Calculated properties

- TiGeO4 (Cmmm), gap: own, wavelength: 589, thickness: 500: r2SCAN with independent particles and r2SCANh's gap, at long wavelengths long-wave refractive index by independent particles 2.22, long-wave birefringence by independent particles 0.161
- monoclinic Rb2CrO3 (C2/c): Boltzmann equation in the hybrid HSE06 share of the lattice thermal conductivity that is tunnelling between modes at 300 K by the Boltzmann equation in HSE06 25.52 %, mean width of the phonons, as a share of their frequency, at 300 K by the Boltzmann equation in HSE06 5.83 %
- trigonal ordered Ga0.5Al0.5N (P3m1), temperature: 300, mass of: Ga, mass: 27.0: Boltzmann equation in r2SCAN, with Ga's mass set to 27 share of the lattice thermal conductivity that is tunnelling between modes at 300 K by the Boltzmann equation in r2SCAN, with one element's mass changed 0.00 %, share of the heat-carrying phonons' scattering that is by four-phonon collisions at 300 K by the Boltzmann equation in r2SCAN, with one element's mass changed 2.0 %, free path beyond which half of the heat is carried at 300 K by the Boltzmann equation in r2SCAN, with one element's mass changed 415.8 nm, lattice thermal conductivity along a at 300 K by the Boltzmann equation in r2SCAN, with one element's mass changed 292.78 W/(m K), lattice thermal conductivity along b at 300 K by the Boltzmann equation in r2SCAN, with one element's mass changed 292.78 W/(m K), lattice thermal conductivity along c at 300 K by the Boltzmann equation in r2SCAN, with one element's mass changed 246.50 W/(m K)
- cubic LaPtBr (P213), wavelength: 530, thickness: 600, diameter: 10, bias: 0.5, gap: HSE06, bands: semilocal: a photodiode's simulation (drift-diffusion, with HSE06's gap and AMSET on r2SCAN's bands) (remark: for evenly absorbed light, since the calculation absorbs none) photodiode bandwidth 1.17 GHz, saturation current density 667.9 A/cm²
- monoclinic Ca2Mg2As2O (C2/m): HSE theoretical least direct gap 1.99 eV
- hexagonal NdAgHg (P-6m2): r2SCAN+rVV10 volume 24 Å³/atom
- tetragonal HfO2 (hafnia) (P42/nmc): G0W0@r2SCAN, with spin-orbit coupling where it matters, at 300 K density-of-states mass of the holes by G0W0 6.08 mₑ
- Al2GeSe (I-42d): r²SCAN lattice thermal conductivity along a at 300 K by the Boltzmann equation in r2SCAN 22.82 W/(m K), lattice thermal conductivity along b at 300 K by the Boltzmann equation in r2SCAN 22.82 W/(m K), lattice thermal conductivity along c at 300 K by the Boltzmann equation in r2SCAN 21.59 W/(m K), free path beyond which half of the heat is carried at 300 K by the Boltzmann equation in r2SCAN 225.9 nm, mean lattice thermal conductivity with one isotope of each element at 300 K by the Boltzmann equation in r2SCAN 23.84 W/(m K), share of the heat-carrying phonons' scattering that is by four-phonon collisions at 300 K by the Boltzmann equation in r2SCAN 9.4 %
- tetragonal MgCdZn2Se4 (I-42m): r²SCAN density 4.84 g/cm³, energy above competing phases 16 meV/atom, cohesive energy 2.95 eV/atom
- monoclinic HfGeVO6 (P2/c): r2SCAN+U density 7.35 g/cm³, energy above competing phases 33 meV/atom
- orthorhombic CdIn2GeN4 (Pmn21), (110) surface plane: r²SCAN ionization energy 5.2 eV
- tetragonal HoMn2Al2C (P4/mmm): r²SCAN volume 14 Å³/atom
- monoclinic Sc2OI3 (C2/m): r2SCAN+rVV10 theoretical band gap 0.5 eV
- Na2NdP5O15 (Cc), (001) surface: r²SCAN surface energy 0.6 J/m2
- Ca3SbBO3 (P63/mmc), gap: G0W0, wavelength: 589, thickness: 500: an independent-particle absorption spectrum (r2SCAN, shifted to G0W0's gap) theoretical height of the onset of absorption above the band gap 0.22 eV, refractive index at 589 nm 2.28, birefringence at 589 nm 0.075
- MgCrO4 (Cmcm): r2SCAN+rVV10 density 3.29 g/cm³, energy above competing phases -99 meV/atom, cohesive energy 5.13 eV/atom
- orthorhombic bismuth metasilicate (Cmc21): r²SCAN lattice thermal conductivity along a at 300 K by the Boltzmann equation in r2SCAN 1.06 W/(m K), lattice thermal conductivity along b at 300 K by the Boltzmann equation in r2SCAN 1.71 W/(m K), lattice thermal conductivity along c at 300 K by the Boltzmann equation in r2SCAN 3.22 W/(m K), free path beyond which half of the heat is carried at 300 K by the Boltzmann equation in r2SCAN 4.3 nm, mean lattice thermal conductivity with one isotope of each element at 300 K by the Boltzmann equation in r2SCAN 2.01 W/(m K), share of the heat-carrying phonons' scattering that is by four-phonon collisions at 300 K by the Boltzmann equation in r2SCAN 19.0 %
- AlSiCN (Pmn21): r²SCAN static dielectric constant 10
- Zn2Ti3O8 (P4332): r2SCAN+U shear modulus 56 GPa, Young's modulus 148 GPa
- rhombohedral Sr2RhGa (R3m): optB86b-vdW formation energy -0.5 eV/atom
- tetragonal NiZnAl4 (I41/amd): isotropic Eliashberg theory in r2SCAN superconducting temperature by isotropic Eliashberg theory 0.0 K
- PbBiVO5 (P-1): HSE formation energy -1.8 eV/atom
- monoclinic Cu2MgSiSe3S (Cm): r²SCAN electronic permittivity by r2SCAN 6.90
- PrGaTe2 (Cmcm): r2SCAN+rVV10 formation energy -1.2 eV/atom
- orthorhombic CuGaSeS (I212121): r2SCAN+rVV10 lattice thermal conductivity along a at 300 K by the Boltzmann equation in r2SCAN 7.28 W/(m K), lattice thermal conductivity along b at 300 K by the Boltzmann equation in r2SCAN 8.03 W/(m K), lattice thermal conductivity along c at 300 K by the Boltzmann equation in r2SCAN 7.72 W/(m K), free path beyond which half of the heat is carried at 300 K by the Boltzmann equation in r2SCAN 194.2 nm, mean lattice thermal conductivity with one isotope of each element at 300 K by the Boltzmann equation in r2SCAN 7.75 W/(m K), share of the heat-carrying phonons' scattering that is by four-phonon collisions at 300 K by the Boltzmann equation in r2SCAN 14.4 %
- rhombohedral In3Se2 (R-3m): r2SCAN+rVV10 density 6.33 g/cm³, energy above competing phases 40 meV/atom, cohesive energy 3.15 eV/atom, states at Fermi level 0.24 per eV per atom
- tetragonal Ag2BeGeSe4 (I-4): phonons at Γ and the response to a field (r2SCAN) static permittivity, as AMSET was given it 10.7, polar phonon's effective energy 22 meV
- orthorhombic BaCaSi (Pnma): an independent-particle absorption spectrum (r2SCAN, shifted to HSE06's gap) theoretical height of the onset of absorption above the band gap 0.03 eV
- cubic NaLuCu6O8 (Pm-3): r2SCAN+U net magnetic moment 0.0 μB/atom
- orthorhombic Ga2AlN3 (Imm2): r2SCAN+rVV10 net magnetic moment 0.0 μB/atom
- orthorhombic CaNbO3, (001) surface plane: GGA-PBEsol work function 2.7 eV
- Heusler MgPd2Sb: GGA-PBEsol net magnetic moment 0.0 μB/atom